DFT results

orthorhombic YTcN2 (space group #62)
functional: DFT (r2SCAN)
shear modulus: 145 GPa
E: 358 GPa

rhombohedral LiIr2Sn2Ge2 (space group #166)
functional: DFT (r2SCAN)
shear modulus: 36 GPa
E: 99 GPa

cubic MgNbOsIr (space group #216)
functional: DFT (r2SCAN)
shear modulus: 127 GPa
E: 323 GPa

rhombohedral YCo14Ni6Al2B6 (space group #160)
functional: DFT (r2SCAN)
shear modulus: 101 GPa
E: 261 GPa

monoclinic Bi2BeTa2O9 (space group #9)
functional: DFT (r2SCAN)
shear modulus: 68 GPa
E: 171 GPa

lanthanum hafnium oxide pyrochlore
functional: DFT (r2SCAN)
shear modulus: 95 GPa
E: 241 GPa

trigonal AgScHf2S6 (space group #162)
functional: r2SCAN+rVV10
shear modulus: 24 GPa
E: 62 GPa

pyrite-type rhodium ditelluride
functional: DFT (r2SCAN)
shear modulus: 55 GPa
E: 140 GPa

rhombohedral Al3RuO6 (space group #148)
functional: DFT (r2SCAN)
shear modulus: 145 GPa
E: 366 GPa

CuAl2VN4 (space group I-42m)
functional: DFT (r2SCAN)
shear modulus: 91 GPa
E: 236 GPa

monoclinic YBiMgSiO6 (space group #7)
functional: DFT (r2SCAN)
shear modulus: 94 GPa
E: 241 GPa

rhombohedral InNbO3 (space group #148)
functional: DFT (r2SCAN)
shear modulus: 18 GPa
E: 44 GPa

trigonal magnesium tin nitride (space group #156)
functional: r2SCAN+rVV10
shear modulus: 55 GPa
E: 149 GPa

Bi2Zn13SnO8F24 (space group P2/m)
functional: r2SCAN+rVV10
shear modulus: 44 GPa
E: 118 GPa

HfTaB4 (space group Immm)
functional: DFT (r2SCAN)
shear modulus: 233 GPa
E: 549 GPa

Sc4Zr2Cu8Be12Zn3 (space group I4/mmm)
functional: DFT-LDA
shear modulus: 90 GPa
E: 220 GPa

orthorhombic Cr2Mn2SiB4 (space group #71)
functional: DFT (r2SCAN)
shear modulus: 173 GPa
E: 426 GPa

monoclinic Hf9C4N6 (space group #15)
functional: DFT (r2SCAN)
shear modulus: 184 GPa
E: 441 GPa

monoclinic AlRh2S4 (space group #12)
functional: r2SCAN+rVV10
shear modulus: 66 GPa
E: 170 GPa

K2Hf(AsO4)2 (space group P-3)
functional: DFT (r2SCAN)
shear modulus: 23 GPa
E: 57 GPa

tetragonal tantala (space group #139)
functional: r2SCAN+rVV10
shear modulus: 22 GPa
E: 62 GPa
experiment: Ta2O5 (amorphous): Young's modulus = 140 GPa (film); Ta2O5 (phase not stated): shear modulus = 58 GPa (effective C44 of textured sputtered film, surface acoustic waves)

tetragonal TiGeBi (space group #129)
functional: DFT (r2SCAN)
shear modulus: 71 GPa
E: 171 GPa

cubic Hf3TaC3N (space group #221)
functional: DFT (r2SCAN)
shear modulus: 212 GPa
E: 507 GPa

Sr3SiO5 (space group P4/ncc)
functional: DFT (PBEsol)
shear modulus: 49 GPa
E: 115 GPa

triclinic Li2NiCoO4 (space group #2)
functional: r2SCAN+U
shear modulus: 87 GPa
E: 217 GPa

monoclinic Li2SnO3 (space group C2/c)
functional: DFT (r2SCAN)
shear modulus: 58 GPa
E: 146 GPa

trigonal BiRu2O6 (space group #162)
functional: r2SCAN+rVV10
shear modulus: 63 GPa
E: 167 GPa

orthorhombic MoCoB (space group #62)
functional: DFT (r2SCAN)
shear modulus: 195 GPa
E: 489 GPa

monoclinic RbSc4S6 (space group #11)
functional: DFT (r2SCAN)
shear modulus: 23 GPa
E: 58 GPa

Sc35GeN32 (space group P4mm)
functional: DFT (r2SCAN)
shear modulus: 136 GPa
E: 326 GPa

orthorhombic HfNb3Re2B4 (space group #38)
functional: DFT (r2SCAN)
shear modulus: 204 GPa
E: 495 GPa

monoclinic NaCaLa4Pt6As6 (space group #5)
functional: DFT (r2SCAN)
shear modulus: 33 GPa
E: 90 GPa